| compound | symmetry | system | measured | functional | remark | result |
|---|---|---|---|---|---|---|
| LaB6 | Pm-3m | under +1.5% shear between [110] and [001] | unstrained LaB6 (Pm-3m): highest zone-centre phonon 1242 cm⁻¹ (A1g mode, Raman) | PBE | without LO-TO splitting | highest-frequency Γ mode without LO–TO splitting 1259 cm^-1 |
| SnHfO4 | P-421m | - | - | PBEsol | doubtful: two programs disagree under PBEsol | B0 208 GPa |
| EuAgBi | P6_3/mmc | +2% (0001) biaxial strain | - | PBEsol | - | magnetization M 2.32 μB/atom |
| CdAl2SnO6 | P-3m1 | - | - | PBE+D3(BJ) | - | atomic volume 11.7 Å³ per atom |